Calculated properties

NbTaLi₂O₆ in No. 148, (0001) plane strained biaxially by +1.2%; DFT (LDA); calculated bandgap energy 2.78 eV
AuPt in No. 166; rSCAN; average volume per atom 16.5 A^3/atom
Li₃GeC₂ in No. 44; DFT-PBEsol (remark: doubtful); hole effective mass (harmonic mean over directions) 0.982 mₑ
CdMgTe₂ in No. 122; DFT-PBE; static dielectric constant ε0 9.8
Ga₂InSc₂N₅ in No. 160; PET-OMat-S (machine-learned potential); lowest Γ-point phonon frequency excluding acoustic modes (imaginary reported as negative) 72.07 cm⁻¹
InGa3P4 in P3m1; PET-OMat-S (machine-learned potential); B0 69 GPa
ZnMg₂O₃ in No. 164, +0.8% strain applied along the [0001] axis; DFT-r2SCAN; calculated bandgap energy 3.84 eV
Ir3AgCu4Al8 in Cm, -1% biaxial strain in the (100) plane; DFT-PBE; unit-cell edge length a 17.39 Å; b lattice parameter 4.175 Å; c-axis lattice parameter 7.206 Å; calculated density 7.987 g/cm^3; average nearest-neighbor distance ⟨dNN⟩ 2.501 Å; minimum first-shell coordination distance d_min of Al 2.423 Å